First-principles data

According to transition-state theory on HSE06-D3(BJ)//r²SCAN+rVV10 with a CCSD(T) cluster correction, the etch step (*O)3Si(NH2) + HF(g) + HF(g) → (*O)2SiF(NH2) + *OH + HF(g) (HF breaking the Si-O back bond, with a second HF as the proton's relay) on α-cristobalite SiO₂(101) with 4.9 × 10¹⁴ NH₂ cm⁻² (1.63 nm² surface cell) (remark: r2SCAN+rVV10 missed its lab check on barriers; a higher saddle may lie on the way; the products lie above the transition state; the surface is metastable, as it has a lower form) has a decadic logarithm of the barrier-crossing rate constant in s⁻¹ from the adsorbed state at 25 °C of -16.2, a decadic logarithm of the barrier-crossing rate constant in s⁻¹ from the adsorbed state at 250 °C of -4.0 and a decadic logarithm of the barrier-crossing rate constant in s⁻¹ from the adsorbed state at 600 °C of 2.4.